According to PBE+rVV10L, α-MnTe (space group P63/mmc) (-2% biaxial strain in the (0001) plane) (remark: doubtful) has a DOS near EF (about ±0.2 eV) of 0.183 states/eV per atom.
According to DFT-r2SCAN, PdTeSe (space group C2/m) (+1.5% uniaxial strain along [010]) has a DOS near EF (about ±0.2 eV) of 0.432 states/eV per atom.
At the DFT-r2SCAN level, Nb2CN (space group P4/mmm) (+1.5% shear strain between [001] and [110]) (remark: doubtful: the differences between the cells may be largely numerical noise or rounding) shows a DOS near EF (about ±0.2 eV) of 0.433 states/eV per atom.
At the DFT-PBE level, Bi2RuFeO6 (space group R3) (+1% biaxial strain in the (0001) plane) (remark: doubtful: the average over energy may be far from the value at the Fermi level itself, and can even change the other way) shows a DOS near EF (about ±0.2 eV) of 0.626 states/eV per atom.
According to DFT-PBEsol, In4PNSb2 (space group Pmm2) has a DOS near EF (about ±0.2 eV) of 0.178 states/eV per atom.
According to DFT-PBE, CoAl (space group C2/m) (+2% biaxial strain in the (010) plane, other dimensions held) has a DOS near EF (about ±0.2 eV) of 0.713 states/eV per atom, a spin polarisation near the Fermi level of -30.69 %, a largest local spin magnetic moment μ_spin of 0.611 Bohr magnetons, an E_strain of 10.43 meV/atom and a ⟨σ∥⟩ (tension positive) of 6.740 GPa.
At the r²SCAN+SOC level, tetragonal ZnSnS2 (space group P4/nmm, No. 129) (external pressure of 2 GPa) shows a DOS near EF (about ±0.2 eV) of 0.166 states/eV per atom.
At the LAK level, SrMg3 (space group P63/mmc) shows a DOS near EF (about ±0.2 eV) of 0.634 states/eV per atom.
At the MS2 level, Ce2GaSb4As (space group I4mm) shows a DOS near EF (about ±0.2 eV) of 0.868 states/eV per atom.
At the DFT-PBE level, LaNiGa2 (space group Cmmm) shows a DOS near EF (about ±0.2 eV) of 0.728 states/eV per atom.
According to DFT-PBE, tetragonal GeVCSn (space group P-4m2, No. 115) (keeping the GeSiCSn lattice) has a DOS near EF (about ±0.2 eV) of 0.657 states/eV per atom, a spin polarisation near the Fermi level of -12.90 % and a largest local spin magnetic moment μ_spin of 0.324 Bohr magnetons.
At the DFT-r2SCAN level, tetragonal ScAu2 (space group I4/mmm, No. 139) shows a DOS near EF (about ±0.2 eV) of 0.340 states/eV per atom and a mean magnitude of the group velocity on the Fermi surface of 6.037 10⁵ m/s.
According to SCAN, WP2 (space group C2/m) (-2.4% uniaxial strain along [001]) has a DOS near EF (about ±0.2 eV) of 0.300 states/eV per atom.
At the DFT-PBE level, trigonal EuMg2Sb2 (space group P-3m1, No. 164) (keeping the CaMg2Sb2 lattice) (remark: doubtful) shows a DOS near EF (about ±0.2 eV) of 0.374 states/eV per atom and a spin polarisation near the Fermi level of 90.21 %.
At the rSCAN level, tetragonal Ta2S5 (space group I4/mmm, No. 139) shows a DOS near EF (about ±0.2 eV) of 0.413 states/eV per atom.
According to LDA (VWN), hexagonal Zr2CSe (space group P63/mmc, No. 194) (keeping the Zr2CS lattice) has a DOS near EF (about ±0.2 eV) of 0.186 states/eV per atom.
According to DFT (LDA), hexagonal B2NAs (space group P-6m2, No. 187) (keeping the B2NP lattice) has a DOS near EF (about ±0.2 eV) of 0.009 states/eV per atom.
According to rSCAN, a 2D sheet of FeRhO4 has a DOS near EF (about ±0.2 eV) of 0.400 states/eV per atom, a spin polarisation near the Fermi level of -10.33 % and a largest local spin magnetic moment μ_spin of 2.385 Bohr magnetons.
According to DFT-PBE, CuZr2 (space group I4/mmm) has a DOS near EF (about ±0.2 eV) of 0.611 states/eV per atom and a mean magnitude of the group velocity on the Fermi surface of 4.007 10⁵ m/s.
At the DFT (LDA) level, InGaAsSb (space group R3m) (+1% biaxial strain in the (0001) plane) shows a DOS near EF (about ±0.2 eV) of 0.105 states/eV per atom, an E_strain of 1.629 meV/atom and a ⟨σ∥⟩ (tension positive) of 0.993 GPa.
In the lab, PtMn (P4/mmm) shows an ordered moment of 4.3 μB (for Mn, atomically ordered). According to DFT (LDA), PtMn (space group P4/mmm) (remark: not the ground state; doubtful: it relaxed to a cell whose proportions differ from the given one's by over 8%) has a DOS near EF (about ±0.2 eV) of 1.296 states/eV per atom, a mean magnitude of the group velocity on the Fermi surface of 3.614 10⁵ m/s, a spin polarisation near the Fermi level of 47.00 % and a largest local spin magnetic moment μ_spin of 1.802 Bohr magnetons.
According to DFT (LDA), orthorhombic Ru2NiAl3 (space group Cmmm, No. 65) ((001) in-plane biaxial strain of -1.5%) (remark: doubtful: the average over energy may be far from the value at the Fermi level itself, and can even change the other way) has a DOS near EF (about ±0.2 eV) of 0.243 states/eV per atom.
According to DFT (LDA), orthorhombic P (space group Cmce, No. 64) ((010) in-plane biaxial strain of +2.4%) has a DOS near EF (about ±0.2 eV) of 0.047 states/eV per atom.
At the DFT-PBEsol level, tetragonal CPb3 (space group P-4m2, No. 115) shows a DOS near EF (about ±0.2 eV) of 0.517 states/eV per atom and a mean magnitude of the group velocity on the Fermi surface of 6.569 10⁵ m/s.
At the DFT-PBEsol level, tetragonal FePdB2 (space group I-4m2, No. 119) shows a DOS near EF (about ±0.2 eV) of 0.644 states/eV per atom, a spin polarisation near the Fermi level of -67.62 % and a largest local spin magnetic moment μ_spin of 0.881 Bohr magnetons.
At the rev-vdW-DF2 level, cubic Mo6IrAu (space group Pm-3, No. 200) ((110) in-plane biaxial strain of +3%) shows a DOS near EF (about ±0.2 eV) of 1.032 states/eV per atom.
According to DFT-r2SCAN, hexagonal ThHg2 (space group P63/mmc, No. 194) (biaxially strained by -3.6% in the (10-10) plane, cell otherwise fixed) has a DOS near EF (about ±0.2 eV) of 0.355 states/eV per atom, an E_strain of 44.13 meV/atom and a ⟨σ∥⟩ (tension positive) of -8.209 GPa.
According to DFT-PBE, tetragonal LaRhGe3 (space group I4mm, No. 107) ((001) in-plane biaxial strain of +1%) has a DOS near EF (about ±0.2 eV) of 0.362 states/eV per atom, an E_strain of 1.911 meV/atom and a ⟨σ∥⟩ (tension positive) of 1.531 GPa.
At the rSCAN level, PbHgSeTe (space group R3m) (at 1.5 GPa) shows a DOS near EF (about ±0.2 eV) of 0.235 states/eV per atom and a mean magnitude of the group velocity on the Fermi surface of 5.097 10⁵ m/s.
According to revTPSS, ZrTi5C2N2 (space group C2) has a DOS near EF (about ±0.2 eV) of 0.760 states/eV per atom.
At the DFT-PBE level, VW3 (space group Cmmm) (-1% biaxial strain in the (001) plane) shows a DOS near EF (about ±0.2 eV) of 0.476 states/eV per atom, an E_strain of 4.754 meV/atom and a ⟨σ∥⟩ (tension positive) of -4.969 GPa.
According to PBE+D3, rhombohedral In2GaAlSe6 (space group R3, No. 146) (remark: doubtful) has a DOS near EF (about ±0.2 eV) of 0.018 states/eV per atom.